When a copper interstitial defect (Cu$_{\mathrm{i}}$) in bixbyite In$_2$O$_3$ (space group Ia$\bar{3}$, no. 206) (charge +1) is calculated with r2SCAN + T-matrix (remark: not checked against measurements; the defect's scattering is probably a little low; a weak resonance can come from the cell's size; rough, as an atom is too loosely held to be harmonic), the resonance frequency for phonon scattering is 1.3 THz.

When 2-atom Mg cluster on the W(110) surface (lowest form found, unreacted with the surface) is calculated with PBEsol (remark: the same calculation in r2SCAN+rVV10 missed its lab check), the island binding energy per atom with respect to well-separated adatoms (> 0 if bound) is 0.02 eV, the E$_{detach}$ (one atom to an isolated adatom) is 0.04 eV, the formation energy per metal atom (reference: bulk metal) is -0.58 eV and the average energy per atom needed to remove all atoms of the cluster from the surface to vacuum as free atoms is 2.30 eV.

We ran PBE0-D3(BJ)//ωB97X-D3(BJ) on gaseous IrCl3 (remark: strong spin-orbit coupling is left out) and found that its E(singlet) − E(triplet) is 24.4 kJ/mol.

When lanthanum replacing hafnium (LaHf) in monoclinic HfO$_2$ (charge +2, spin 3/2, about C1 symmetry, nucleus: O with 1 O at 2.09 Å and 4 Hf at 2.20 to 2.45 Å, 7.0 Å from the atom with the most spin) is calculated with PBEsol on HSE06 geometries (remark: a lower, rearranged state exists), the isotropic part of the ¹⁷O hyperfine tensor is -17.5 MHz, the A$_{dip}$(¹⁷O) (A∥ = A$_{iso}$ + 2A_dip) is -20.3 MHz, the ¹⁷O quadrupolar coupling constant C$_Q$ is -5.64 MHz and the net unpaired spin inside the atomic Voronoi polyhedron is 0.388 electrons.